DFT results

bare amorphous HfO2, tetrakis(dimethylamido)hafnium adsorbed on a full inhibitor layer of aniline (bound by aniline → C6H6N* + H*; 1.7 per nm²), less one molecule per cell,, 1.19 nm² cell, gas at 10 Pa by transition-state theory on rev-vdW-DF2//r2SCAN+rVV10 (remark: not checked against measurements; one patch of a glass that a learned potential made; the reference layer relaxed to a lower form; with estimated vibrations) → log10 of the equilibrium fractional coverage by the intact molecule at 250 °C, ignoring reactions 0.0
bare TiN(100) surface, reaction [C4H9S]* + CCTBA → [C4H9S]Co2(CO)5(C6H10)* + CO (CCTBA = dicobalt hexacarbonyl tert-butylacetylene) at a full inhibitor layer of butanethiol (bound by BuSH → C4H9S* + ½ H2; 5.6 per nm²), less one molecule per cell,, 10 Pa gas pressure, 1.78 nm² cell by transition-state theory on rev-vdW-DF2//r2SCAN+rVV10 (remark: not checked against measurements; a structure isn't fully relaxed; from a constrained structure, not a true saddle; the reference layer relaxed to a lower form; with estimated vibrations) → log10 γ (γ = reaction probability per collision) at 250 °C -47.9